When the reaction O-SiCl3* + NH3 → O-SiCl2(NH2)* + HCl (co-reactant's ligand exchange; following O-H* + SiCl4 → O-SiCl3* + HCl; the grafted Si is bonded to one O of the surface) on silanol-terminated SiO2(101) in the α-cristobalite structure, αOH = 4.9 OH/nm² (single silanols only) (1.63 nm² cell) is calculated with ωB97M-V//r2SCAN+rVV10 (remark: r2SCAN+rVV10 missed its lab check on barriers), the Ea,fwd, largest local-minimum-to-saddle rise is 0.64 eV and the apparent barrier referenced to separated reactants is -0.03 eV.